Simulation summary

beta-Ca2SiO4 (P21/c)
functional: r2SCAN+U, at the ground state's structure
predicted position of the Eu(II) 5d state below the host CB edge: 0.58 eV